Simulation summary

decomposition of adsorbed Hf(NH)Br4 to adsorbed HfBr4 and adsorbed NH on Hf/N-terminated HfN(100) by r2SCAN+rVV10//rev-vdW-DF2 (remark: this method puts whole depositions too far uphill) => energy change of the surface reaction, each species adsorbed on its own 0.95 eV